Calculated properties

When the Sn-doped (112̄2)[11̄00] symmetric tilt GB in hcp Ru (A = 0.95 nm² per solute) is calculated with r²SCAN (remark: not checked against measurements; the host has moments that may be an artifact), the solute energy at the most stable free-surface site on either side of the fracture, relative to substitutional solution in bulk Ru (negative = segregates) is -2.88 eV.